Computed values

MS2 run on Nb2MoRu in Fm-3m, no. 225 finished: electronic density of states near the Fermi level (within about 0.2 eV) = 0.468 states/eV per atom, average Fermi velocity = 3.952 10⁵ m/s
SCAN run on WB4 in P63/mmc finished: electronic density of states near the Fermi level (within about 0.2 eV) = 0.099 states/eV per atom
BLYP run on Ti2Se3 in R-3c, no. 167, +1% biaxial strain parallel to (0001) finished: electronic density of states near the Fermi level (within about 0.2 eV) = 0.724 states/eV per atom
r2SCAN+SOC run on V2CSi in Pmn21, no. 31, at the lattice parameters of Mo2CSi finished: electronic density of states near the Fermi level (within about 0.2 eV) = 0.546 states/eV per atom
HSE06 run on Hf2PbC MAX phase, -0.75% biaxial strain parallel to (0001) finished: electronic density of states near the Fermi level (within about 0.2 eV) = 0.327 states/eV per atom, strain energy = 2.017 meV/atom, direction-averaged in-plane stress σip (positive for tension) = -2.449 GPa
AM05 run on Ta4Mo5 in P-3m1, no. 164 finished: electronic density of states near the Fermi level (within about 0.2 eV) = 0.546 states/eV per atom
BLYP run on Zn3PdAg in C2/c, no. 15 finished: electronic density of states near the Fermi level (within about 0.2 eV) = 0.283 states/eV per atom
HSE03 run on Au4Ag2ZnCd in I4/mmm, no. 139, under uniaxial strain of +2% in the [110] direction finished: electronic density of states near the Fermi level (within about 0.2 eV) = 0.234 states/eV per atom, strain energy = 1.619 meV/atom, longitudinal stress in uniaxial tension (+) or compression (−) = 1.370 GPa